Within DFT (PBEsol), the (110) surface plane of FeMn$_{2}$V$_{3}$ (P4/mmm) (8.0 Å thin film) is found to have an electronic density of states near the Fermi level (within about 0.2 eV) of 0.998 states/eV per atom and a maximum local spin moment of 0.000 μ_B.
Within r2SCAN+rVV10, the (001) surface plane of NiSiZr (I4/mmm) (12.9 Å thin film) is found to have an electronic density of states near the Fermi level (within about 0.2 eV) of 0.550 states/eV per atom.
Within r2SCAN+rVV10, the (11$\bar{2}$0) surface plane of BaIrNiZn (R3m) (8.5 Å thin film) is found to have an electronic density of states near the Fermi level (within about 0.2 eV) of 0.707 states/eV per atom.
Within vdW-DF-C09, C$_{2}$La$_{6}$N (C2/m) is found to have an electronic density of states near the Fermi level (within about 0.2 eV) of 0.762 states/eV per atom.
Within hybrid DFT (HSE06), the (111) surface of Ca8Rh (Fm-3m) (12.7 Å film) (remark: doubtful) is found to have an electronic density of states near the Fermi level (within about 0.2 eV) of 0.781 states/eV per atom.
The (10$\bar{1}$0) surface plane of Al$_{3}$FeSi$_{2}$Zr$_{3}$ (P$\bar{6}$2m) (11.4 Å thin film) was studied in r2SCAN+rVV10, where its electronic density of states near the Fermi level (within about 0.2 eV) equals 0.374 states/eV per atom.
Within r2SCAN+SOC, the (10$\bar{1}$0) surface plane of Cu$_{6}$La$_{2}$Sr (P6/mmm) (19.1 Å thin film) is found to have an electronic density of states near the Fermi level (within about 0.2 eV) of 0.690 states/eV per atom.
Within DFT (r2SCAN), the (100) surface of Hf2TiN3 (P21/m) (5.4 Å film) is found to have an electronic density of states near the Fermi level (within about 0.2 eV) of 0.334 states/eV per atom.